Hf$_{2}$Sr$_{3}$O$_{7}$ in Ccce; r²SCAN; theoretical widest gap near the Fermi level: 4.814 eV; theoretical gap between filled and empty levels: 4.814 eV
BiRb$_{3}$F$_{6}$ in R3; DD-RSH-CAM; theoretical widest gap near the Fermi level: 9.378 eV; theoretical gap between filled and empty levels: 9.378 eV
Bi$_{2}$Ag$_{2}$O$_{2}$SSe in P4mm, P substitutional on S, 1/4 substitution; EV93; theoretical widest gap near the Fermi level: 0.701 eV; theoretical gap between filled and empty levels: 0.000 eV
Zn$_{5}$Cd$_{2}$S$_{6}$Te in R3m; MS-PBEl; theoretical widest gap near the Fermi level: 0.432 eV; theoretical gap between filled and empty levels: 0.432 eV